Within r2SCAN+rVV10, rhombohedral InSnSb (space group #160) is found to have a formation energy per atom of 0.00 eV atom⁻¹.
monoclinic Fe5O3F7 (space group #5) was studied in r2SCAN+U, where its formation energy per atom equals -2.24 eV atom⁻¹.
Within DFT (r2SCAN), monoclinic Y4GeAsSe2 (space group #10) is found to have a formation energy per atom of -1.83 eV atom⁻¹.
orthorhombic KTl2Pb2Br7 (space group #44) was studied in r2SCAN+rVV10, where its formation energy per atom equals -1.10 eV atom⁻¹.
triclinic Zr4TiZn7 (space group #2) was studied in DFT (r2SCAN), where its formation energy per atom equals -0.23 eV atom⁻¹.
tetragonal MoPt14Zn (space group #123) was studied in DFT (r2SCAN), where its formation energy per atom equals -0.19 eV atom⁻¹.
Within r2SCAN+rVV10, NpTeCl (space group Pmmn) is found to have a formation energy per atom of -1.78 eV atom⁻¹.
Within DFT (r2SCAN), tetragonal La3YCo8P8 (space group #123) is found to have a formation energy per atom of -1.02 eV atom⁻¹.